DFT results

AgCuGa₂Se₄ [I-4]; DFT (r2SCAN); ρ: 5.58 g/cm³; formation energy ΔE_cp relative to the most competing phases: 11 meV atom⁻¹; energy of cohesion: 3.37 eV/atom
SrGa₂O₄ [P2₁/c]; DFT (r2SCAN); ρ: 4.81 g/cm³; formation energy ΔE_cp relative to the most competing phases: -17 meV atom⁻¹; energy of cohesion: 5.15 eV/atom
FeGe [P4/mmm]; DFT (r2SCAN); ρ: 8.50 g/cm³; formation energy ΔE_cp relative to the most competing phases: 321 meV atom⁻¹; energy of cohesion: 4.00 eV/atom; density of states at the Fermi energy: 0.36 per eV per atom
FeSbTe [P2₁/c]; DFT (r2SCAN); ρ: 8.24 g/cm³; formation energy ΔE_cp relative to the most competing phases: 111 meV atom⁻¹; energy of cohesion: 3.14 eV/atom; vs experiment: density = 7.97 g/cm³ (arsenopyrite type, 298 K, X-ray density)